Ga2InN3 (space group P3m1) | PBEsol | theoretical bandgap: 0.4 eV